DFT results

crystal & method & length of the breaking Al-F bond in the transition state [Å] & transition-state imaginary-mode wavenumber with immobile slab atoms, sign dropped [cm-1] & q_ads(TS), net Bader charge [e] & E_ZPE(TS) − E_ZPE(IS) [eV] \\
\hline
reaction Al(CH3CH(CH2)CH3)F* → Al(CH3CH(CH2)CH3)* + F* on Al-terminated D023-ZrAl3(110) & rev-vdW-DF2 & 3.42 & 76 & -0.98 & -0.02 \\